Computed values

Q: What does r2SCAN meta-GGA give for Dy(IO3)3 (P21/c)?
A: The depth of the self-trapped hole's level is 2.10 eV and the hole self-trapping energy is 0.72 eV.

Task: estimate the r2SCAN meta-GGA result for triclinic N<sub>4</sub>H<sub>16</sub>KMgZn<sub>6</sub>In<sub>2</sub>F<sub>21</sub> (P1).
Answer: depth of the self-trapped hole's level 3.06 eV and hole self-trapping energy 1.45 eV

Q: What does r2SCAN meta-GGA give for orthorhombic ThAl<sub>2</sub>CaO<sub>6</sub> (Pmma)?
A: The depth of the self-trapped hole's level is 1.25 eV and the hole self-trapping energy is 0.39 eV.

Q: What does r2SCAN meta-GGA give for Dy15AsO24 (P1)?
A: The depth of the self-trapped hole's level is 2.31 eV and the hole self-trapping energy is 0.97 eV.